DFT results

Q: What does HSE06 give for InAl4As4Sb (Cm)?
A: The lattice constant a is 7.172 Å, the lattice constant b is 4.142 Å, the lattice constant c is 17.11 Å, the density is 4.250 g/cm³, the mean distance to the nearest neighbour is 2.494 Å and the mean distance from In to its 4 nearest neighbours is 2.599 Å.

Task: estimate the r2SCAN result for Ga substituting for Ta in rock-salt TaC (Fm-3m) (1 in 27).
Answer: lattice constant a 4.460 Å, mean distance from the doped site to its 6 nearest neighbours 2.211 Å and change in volume per atom -0.125 %

Task: estimate the r2SCAN result for Ni3Si4 (R-3m).
Answer: lattice constant a 3.616 Å and lattice constant c 23.68 Å

Experimentally, TiPd2 (I4/mmm) has a = 3.24, c = 8.48 Å (MoSi2 type).
Q: What does r2SCAN give for TiPd2 (I4/mmm)?
A: The lattice constant a is 3.242 Å, the lattice constant c is 8.688 Å, the density is 9.480 g/cm³, the mean distance to the nearest neighbour is 2.668 Å and the shortest distance between two atoms is 2.668 Å.

Task: estimate the r2SCAN result for Mn substituting for W in WV2O6 (P42/mnm) (1 in 4).
Answer: lattice constant a 4.592 Å, lattice constant c 8.846 Å, mean distance from the doped site to its 6 nearest neighbours 2.042 Å and change in volume per atom -1.445 %

Q: What does PBEsol give for ordered Sn0.25Ge0.375Si0.375 (P3m1) (biaxially strained by -1.5% in the ordered crystal's own (0001) plane)?
A: The lattice constant a is 4.033 Å and the lattice constant c is 13.55 Å.

Q: What does r2SCAN give for a Zn-for-Ga substitution (Zn_Ga) in Ca4Ag2InGa (R-3m) (1 of 4 replaced)?
A: The lattice constant a is 5.261 Å, the lattice constant c is 25.75 Å, the mean distance from the doped site to its 8 nearest neighbours is 3.204 Å and the change in volume per atom is 0.051 %.

Q: What does HSE06 give for a Sn-for-Sb substitution (Sn_Sb) in Cs2PbSbH (P21/m) (1 of 8 replaced)?
A: The lattice constant a is 7.654 Å, the lattice constant b is 4.690 Å, the lattice constant c is 11.61 Å, the mean distance from the doped site to its 2 nearest neighbours is 3.049 Å and the change in volume per atom is 0.508 %.

Q: What does r2SCAN give for Ag3Cu2Al3 (P3m1)?
A: The lattice constant a is 2.844 Å and the lattice constant c is 17.45 Å.

Task: estimate the r2SCAN result for Co substituting for Ir in Mg4IrZn (I4/mcm) (1 in 8).
Answer: lattice constant a 6.436 Å, lattice constant c 10.99 Å, mean distance from the doped site to its 10 nearest neighbours 2.665 Å and change in volume per atom -0.509 %

Task: estimate the HSE06 result for a Zn-for-Cd substitution (Zn_Cd) (site 3 of 3) in MgCd5S6 (R3) (1 of 20 replaced).
Answer: lattice constant a 7.151 Å, lattice constant c 20.12 Å, mean distance from the doped site to its 4 nearest neighbours 2.387 Å and change in volume per atom -0.986 %

Task: estimate the r2SCAN result for Mn substituting for Sn (site 1 of 2) in SnGe (P-4m2) (1 in 16).
Answer: lattice constant a 4.272 Å, lattice constant c 12.49 Å, mean distance from the doped site to its 4 nearest neighbours 2.590 Å and change in volume per atom -1.275 %

Task: estimate the r2SCAN result for TiMnIrSn (F-43m).
Answer: lattice constant a 6.195 Å

Q: What does r2SCAN give for ZrWN2 (P-6m2)?
A: The lattice constant a is 3.651 Å and the lattice constant c is 4.421 Å.

Task: estimate the r2SCAN result for an Ir-for-Mn substitution (Ir_Mn) in L10 manganese aluminum (1 of 16 replaced).
Answer: lattice constant a 2.736 Å, lattice constant c 3.594 Å, mean distance from the doped site to its 12 nearest neighbours 2.680 Å and change in volume per atom 0.309 %

Task: estimate the r2SCAN result for a Cu-for-Mg substitution (Cu_Mg) in magnesium aluminate spinel (Fd-3m) (doped with 25% copper).
Answer: lattice constant a 8.082 Å, mean distance from the doped site to its 4 nearest neighbours 1.941 Å and change in volume per atom -0.119 %

Q: What does r2SCAN give for ordered Cd0.75Zn0.25O (Pmn21)?
A: The lattice constant a is 7.053 Å, the lattice constant b is 6.116 Å and the lattice constant c is 5.570 Å.

Task: estimate the r2SCAN result for an O-for-N substitution (O_N) (next to 1 Al, 2 Ga and 1 In) in InGa5Al2N8 (C222) (1 of 16 replaced).
Answer: lattice constant a 9.069 Å, lattice constant b 9.087 Å, lattice constant c 4.545 Å, mean distance from the doped site to its 4 nearest neighbours 2.038 Å and change in volume per atom 0.943 %

Q: What does r2SCAN give for BaSiSe3 (C2/m)?
A: The lattice constant a is 11.45 Å, the lattice constant b is 9.453 Å, the lattice constant c is 5.401 Å and the β of the conventional cell is 93.33 °.

Q: What does r2SCAN give for Ca2Zn3InGa4 (C222)?
A: The lattice constant a is 5.936 Å, the lattice constant b is 5.956 Å and the lattice constant c is 11.19 Å.

Q: What does r2SCAN give for Rb2CuF5 (P4/mmm)?
A: The lattice constant a is 6.173 Å and the lattice constant c is 3.838 Å.

Q: What does r2SCAN give for Pb at a substitutional site (Pb_In) (8-fold site) in indium (P63/m) (1 of 24 replaced) (remark: doubtful: the cells may differ in a second way, such as a distortion that only some of them made, so their differences needn't come from the stated change)?
A: The lattice constant a is 9.111 Å, the lattice constant c is 4.734 Å and the change in volume per atom is 0.520 %.

Q: What does r2SCAN give for PbCd5S6 (Pm)?
A: The lattice constant a is 7.094 Å, the lattice constant b is 4.203 Å and the lattice constant c is 10.63 Å.

Q: What does r2SCAN give for Ta substituting for W in WMo2Cr (P4mm) (1 in 8)?
A: The lattice constant a is 3.090 Å, the lattice constant c is 6.178 Å, the mean distance from the doped site to its 14 nearest neighbours is 2.870 Å and the change in volume per atom is 0.364 %.

Q: What does r2SCAN give for La2Ir3RhSi4 (P-4m2)?
A: The lattice constant a is 4.120 Å and the lattice constant c is 10.40 Å.

Q: What does r2SCAN give for Be substituting for Bi in rhombohedral Bi (R-3m) (1 in 32)?
A: The lattice constant a is 4.474 Å, the lattice constant c is 12.65 Å, the mean distance from the doped site to its 6 nearest neighbours is 3.395 Å and the change in volume per atom is -0.629 %.

Task: estimate the r2SCAN result for a Hf-for-Sc substitution (Hf_Sc) (site 1 of 3) in Sc3In3AlN7 (R3m) (1 of 9 replaced).
Answer: lattice constant a 3.195 Å, lattice constant c 54.61 Å, mean distance from the doped site to its 6 nearest neighbours 2.222 Å and change in volume per atom 0.147 %

Q: What does r2SCAN give for a Zn-for-Cu substitution (Zn_Cu) (6-fold site) in Ni4Cu3In3 (P-3m1) (1 of 9 replaced)?
A: The lattice constant a is 4.146 Å, the lattice constant c is 10.08 Å, the mean distance from the doped site to its 6 nearest neighbours is 2.473 Å and the change in volume per atom is 0.373 %.

Task: estimate the r2SCAN result for Ti2N2Se (C2/m).
Answer: lattice constant a 5.910 Å, lattice constant b 3.414 Å, lattice constant c 6.363 Å, density 5.244 g/cm³, mean distance to the nearest neighbour 2.162 Å and mean distance from Ti to its 4 nearest neighbours 2.008 Å

Task: estimate the r2SCAN result for Hf3CuZn8 (Cm).
Answer: lattice constant a 8.833 Å, lattice constant b 5.100 Å and lattice constant c 8.749 Å

Task: estimate the PBEsol result for a (010) film of Ru2CuAl3 (about 12 Å thick ({110} on the underlying cubic axes)).
Answer: lattice constant a 3.043 Å, lattice constant b 4.120 Å, mean distance to the nearest neighbour 2.520 Å and height between the outermost atoms 10.79 Å

Q: What does PBEsol give for Co4Al (C2/m)?
A: The lattice constant a is 4.393 Å, the lattice constant b is 2.537 Å, the lattice constant c is 9.950 Å, the density is 7.956 g/cm³, the mean distance to the nearest neighbour is 2.430 Å and the mean distance from Co to its 12 nearest neighbours is 2.490 Å.